Simulation summary

antiparallel bilayer CdI2-type ZnCl2 on GaS, AbbA AcB stacking, sites lettered from the bottom, anions in capitals, strained to a common lattice by optB86b-vdW (remark: not checked against measurements) => total energy relative to the AbbA BaC-stacked bilayer 55.17 meV per unit cell, distance from the top atomic plane of the lower layer to the bottom atomic plane of the upper layer 3.658 Å, potential step (top vacuum minus bottom vacuum) 38.2 mV